First-principles data

At the HSE06 level, an orthorhombic Pd5Sn(110) slab (space group Cmme) (6.8 Å film) shows a computed band gap of 0.00 eV. According to HSE06, a hexagonal BaGa3(10-11) slab (space group P6_3/mmc) (14.5 Å film) has a computed band gap of 0.00 eV. According to PBEsol, the (010) surface of PtGeSb (space group P21/c) (6.4 Å film) has a computed band gap of 0.00 eV. According to LDA, a slab cut parallel to the (10-10) plane of ScZr2Zn6 (about 13 Å thick ({11-20} on the underlying hexagonal axes), with Li for the outermost Zn) has a computed band gap of 0.00 eV. According to HSEsol, an orthorhombic ordered Ga0.6Al0.4P(100) slab (space group Imm2) (7.7 Å film) has a computed band gap of 1.99 eV. According to LDA, a tetragonal BZrN2Cl(100) slab (space group I-4m2) (5.9 Å film) has a computed band gap of 1.72 eV. At the HSE06 level, a rhombohedral CaAg2Ga(10-10) slab (space group R-3m) (7.8 Å film) shows a computed band gap of 0.00 eV. At the LDA (VWN) level, tetragonal ordered PbSnTe0.5S1.5 (space group P4/mmm) shows a computed band gap of 0.00 eV. At the r2SCAN+rVV10 level, monoclinic MnSe2O5 (space group C2/c) shows a computed band gap of 2.27 eV. At the HSE06 level, the (101) surface of BaScP (space group P4/nmm) (7.8 Å film) shows a computed band gap of 0.00 eV. At the BEEF-vdW level, an orthorhombic Ca3In3Sn2(110) slab (space group Cmcm) (8.7 Å film) shows a computed band gap of 0.00 eV. At the HSE06 level, a tetragonal YTi2Co2(100) slab (space group I4/mmm) (8.2 Å film) shows a computed band gap of 0.00 eV.